Computed values

- Ti₆ON₂ (102) surface in Pnnm: r2SCAN+rVV10 surface energy σ 3.0 J/m^2
- Ca₃Ga₄O₉ in Cmm2: HSE calculated smallest direct gap 4.43 eV, calculated band gap with SOC 4.43 eV
- HfSiO4 in I41/amd: r²SCAN high-frequency dielectric constant 3.71, lowest optical phonon frequency at Γ 144 cm⁻¹, highest zone-centre phonon wavenumber with the longitudinal-optical (LO) correction 1110 cm⁻¹ [measured: HfSiO4 (phase not stated): electronic permittivity 3.8]
- Nb₄Fe₄Si₇ (301) surface in I4/mmm: r²SCAN work function Φ 4.5 eV
- Cs₂Mo₃O₁₀ in C2/c: HSE calculated VBM–CBM gap 4.9 eV
- Ca5Ga2N4 in Cmce, (100) surface: r²SCAN (remark: on (100), nearest to Ca and Ga) r2SCAN energy of H₂ fragments coadsorbed on neighboring sites -1.45 eV
- Bi₆MoO₁₂ in R3̄: HSE calculated smallest direct gap 2.98 eV, calculated band gap with SOC 2.44 eV
- MgMnO₃ ilmenite: r2SCAN+U formation energy per atom -2.4 eV/atom
- BiCu₂O₄ in I4₁/a: r²SCAN magnetic moment per atom 0.0 μB per atom
- Ba2MgO3 in C2/c: an estimate of Ce³⁺'s light (r2SCAN+U ΔSCF and a learned potential's force constants) predicted Stokes shift ΔS of the Ce³⁺ activator 0.49 eV, estimated bandwidth of each component of the Ce³⁺ emission doublet at room temperature 279 meV
- L10 CoPt in P4/mmm, Zn in an interstitial position: r²SCAN intercalation voltage for one added Zn atom -0.69 V, relaxation volume of one Zn interstitial 21.1 Å³, M_tot(host cell + one Zn atom) − M_tot(host cell) 0.91 Bohr magnetons
- Sc₇As₂Te₂ (010) surface in Imm2: r2SCAN+rVV10 surface energy σ 1.0 J/m^2
- Na₂MgGeTe₄ in I4̄2m: r²SCAN formation energy per atom -0.7 eV/atom
- BaZrTeO₆ in P312: r2SCAN+rVV10 average surface energy of the equilibrium crystal shape 0.99 J/m^2, percentage area of the main crystallographic form in the equilibrium habit 40 %, equilibrium morphology flatness 1.38, elongation of the equilibrium crystal shape 1, sphericity (Wulff construction) 0.93, nanoparticle formation energy (size 5 nm) -2.452 eV/atom
- Ca₂PbO₄ in Pbam: r2SCAN for the defects, against the other code's G0W0 band edges p-type pinning level above the G0W0 valence band edge 1.53 eV, E_CBM(G0W0) − EF at the n-type doping limit -0.03 eV
- ScS₂ in C2/m: HSE calculated VBM–CBM gap 2.4 eV